{"formula": "LaCoAl4", "sg": "Pmma", "case": "neutral antisite Al on the Co sublattice, 24-atom cell, μi = μi(pure element)", "xc": "PBEsol", "formation enthalpy [eV]": 2.68}